Calculated properties

We ran DD-PBE0 on HSE06 geometries on Ta on Ga's site in zinc-blende GaAs [F-43m] (charge 0, spin 1, about Td symmetry, nucleus: Ta with 4 As at 2.52 Å, part of the defect and with the most spin) (remark: transition-metal guests' couplings missed their lab check; the orbital term is left out, and may be large; the isotropic part lacks core polarization) and found that its ¹⁸¹Ta anisotropic hyperfine parameter b (A∥ = a + 2b) is 0.00 MHz. We ran hybrid DFT (HSE06) on Ta_i in alpha-aluminium oxide [R-3c] (charge +2, spin 1/2, about Ci symmetry, nucleus: Ta with 6 O at 2.08 to 2.11 Å and 2 Al at 2.33 Å, part of the defect and with the most spin) (remark: transition-metal guests' couplings missed their lab check; this charge is never the stable one; the orbital term is left out, and may be large; the isotropic part lacks core polarization; in a test radical the isotropic part was over 25% off the all-electron value) and found that its ¹⁸¹Ta anisotropic hyperfine parameter b (A∥ = a + 2b) is -63.0 MHz. We ran DD-PBE0 on HSE06 geometries on Si on Hf's site next to Ta on Hf's site in monoclinic HfO2 [P21/c] (charge 0, spin 1/2, about C1 symmetry, nucleus: Ta with 7 O at 1.97 to 2.24 Å, part of the defect, 4.0 Å from the atom with the most spin) (remark: transition-metal guests' couplings missed their lab check; the isotropic part lacks core polarization) and found that its ¹⁸¹Ta anisotropic hyperfine parameter b (A∥ = a + 2b) is 1.27 MHz. When Al_Zr-Ta_Zr in baddeleyite (zirconium oxide) (charge +1, spin 1/2, about C1 symmetry, nucleus: Ta with 7 O at 1.95 to 2.26 Å, part of the defect, 4.04 Å from the atom with the most spin) is calculated with DD-PBE0 on HSE06 geometries (remark: transition-metal guests' couplings missed their lab check; a lower, rearranged state exists; the isotropic part lacks core polarization), the ¹⁸¹Ta anisotropic hyperfine parameter b (A∥ = a + 2b) is 0.27 MHz. When Mg_Hf-Ta_Hf in hafnium zirconate [Pc] (polar orthorhombic phase, Hf and Zr in alternate (001) planes, charge 0, spin 1/2, about C1 symmetry, nucleus: Ta with 7 O at 1.87 to 2.26 Å, part of the defect, 3.76 Å from the atom with the most spin) is calculated with PBEsol on HSE06 geometries (remark: transition-metal guests' couplings missed their lab check; the isotropic part lacks core polarization), the ¹⁸¹Ta anisotropic hyperfine parameter b (A∥ = a + 2b) is -0.30 MHz.